Calculated properties

With transition-state theory on rev-vdW-DF2//r2SCAN+rVV10, we obtain for tricarbonyl(trimethylenemethane)ruthenium adsorbed on a full inhibitor layer of (dimethylamino)trimethylsilane (bound by SiMe3(NMe2) + H* → SiC3H9* + C2H7N; 3.4 per nm²), less one molecule per cell, on a-TiO<sub>2</sub> (4.1 OH/nm²) (1.46 nm² cell, gas at 10 Pa) (remark: not checked against measurements; one patch of a glass that a learned potential made; with estimated vibrations) a log10 of the equilibrium fractional coverage of the molecular (non-dissociated) precursor state at 250 °C, ignoring its reactions of -9.5.
Calculations on a substitutional Pt impurity at the Si site (Pt<sub>Si</sub>) in β-Si<sub>3</sub>N<sub>4</sub> (charge -3, spin 1/2, about C1 symmetry, nucleus: Pt with 4 N at 2.00 to 2.28 Å and 1 Si at 2.30 Å, part of the defect and with the most spin) with DD-PBE0 on HSE06 geometries (remark: transition-metal guests' couplings missed their lab check; the orbital term is left out, and may be large) yield a ¹⁹⁵Pt dipolar hyperfine constant A<sub>dip</sub> (A<sub>∥</sub> = A<sub>iso</sub> + 2A_dip) of 258 MHz.
With RPBE + dilute-defect thermodynamics with r2SCAN vibrations, we obtain for an Al-site vacancy (V<sub>Al</sub>) in Al<sub>2</sub>Sc (Fd-3m, No. 227) (remark: the same calculation in r2SCAN missed its lab check on diffusion in compounds) a log10 of the equilibrium defect concentration per lattice site at 400 °C in the stoichiometric crystal of -9.6, a base-10 logarithm of the equilibrium number of defects per lattice site at 400 °C in off-stoichiometric material with 0.2 at.% excess aluminum of -11.7 and a base-10 logarithm of the equilibrium number of defects per lattice site at 400 °C in off-stoichiometric material with 0.2 at.% excess scandium of -7.4.
Calculations on a Cl atom (bonded to 3 Rh of the surface; one of 2 alike) of reacted InCl3 (split into ClIn (on Rh) and 2 × Cl (on Rh)) on clean Rh(111) (coverage 1.01 per nm²) with PBEsol ΔSCF on r2SCAN+rVV10 geometries (remark: not checked against measurements; other products may be lower) yield a ΔBE(Cl 2p3/2) vs. Cl bonded to In in InCl<sub>3</sub>(g) (adsorbate-free surface work function Φ added) of -1.90 eV.
Calculations on MoSi<sub>2</sub> (I4/mmm, No. 139) (C11b structure, in compression along [001], other stresses relaxed) with DFT-r2SCAN yield a minimum Christoffel stiffness over all directions and polarizations (12% strain in compression) of 141.6 GPa and a minimum Christoffel stiffness over all directions and polarizations (16% strain in compression) of 71.7 GPa.
Calculations on In<sub>5</sub>Bi<sub>3</sub> (I4/mcm, No. 140) (r2SCAN structure) with HSE06 + Boltzmann transport with a constant mean free path (remark: the same calculation in r2SCAN missed its lab check; without dispersion, so weakly bound layers or chains may lie too far apart; may not be converged) yield a Hall carrier density at 295 K from the absolute value of the average Hall coefficient of 2.05 ×10²² cm⁻³ and a Hall mobility per nanometre of carrier mean free path (T = 295 K) of 1.60 cm²/(V s).
With optB88-vdW//rev-vdW-DF2, we obtain for the elementary step Al(C<sub>2</sub>H<sub>5</sub>)<sub>2</sub>* + * → Al(C<sub>2</sub>H<sub>5</sub>)* + C<sub>2</sub>H<sub>5</sub>* on Al-terminated RuAl(100) (remark: the same calculation in rev-vdW-DF2 missed its lab check) a barrier height from the adsorbed reactant to the transition state of 0.45 eV.
Calculations on a substitutional Ca impurity at the In site (Ca<sub>In</sub>) in c-In<sub>2</sub>O<sub>3</sub> (C2-symmetric In site, charge -1) with DFT-r2SCAN yield a distance of the calcium atom from its nominal lattice position of 0.00 Å.
With HSE06 ΔSCF on r2SCAN+rVV10 geometries, we obtain for an S atom (bonded to H and C, and to Hf of the surface) of intact adsorbed EtSH on fluorinated monoclinic HfO2(-111), with 18.3 F per nm² (coverage 0.76 per nm²) (remark: not checked against measurements; the surface is metastable, as it has a lower form; a bond of the surface opens) a ΔBE(S 2p3/2) vs. S bonded to H and C in EtSH(g) of 0.69 eV.
With CCSD(T)//PBE0-D3(BJ), we obtain for the gas-phase reaction [ZnH(OH)]2 → 2 ZnH(OH) (remark: not checked against measurements) a dissociation enthalpy ΔH at 298 K of 169.5 kJ mol⁻¹.
With r2SCAN-D4//ωB97X-D3(BJ), we obtain for the gas-phase DEA reaction YCl<sub>3</sub>(PH<sub>3</sub>) + e⁻ → YCl<sub>2</sub>(PH<sub>3</sub>) + Cl⁻ (remark: not checked against measurements) a 0 K thermochemical threshold energy of 2.02 eV.
Calculations on the second transition state in the aqueous cleavage of the B-O bond of [B(OH)3-OSiH3]⁻ (a cluster model of borosilicate glass) by HF with H3O⁺ (3 further explicit waters, etchant at 1 mol/L, its parts already together, dissociative path; at this point: B-F forms and H transfer) with ωB97M-V/SMD//B3LYP-D4 yield an IAO charge on the central B atom of 0.94 e, a leaving-oxygen IAO charge of -0.91 e and a B-F WBO (bond being formed) of 0.27.